Simulation summary

1. CoPt₇ (Fm3̄m): PBEsol+DMFT largest long-lived d-shell local moment in the paramagnetic state 1.912 μB, maximum instantaneous local moment of a d shell 2.019 μB
2. AuCu5Sn4 (P1), neutral Sn vacancy (site 2 of 4), 30-atom cell: r²SCAN+SOC D(E) averaged from about 0.4 eV below to about 0.4 eV above E_F 0.336 states/eV per atom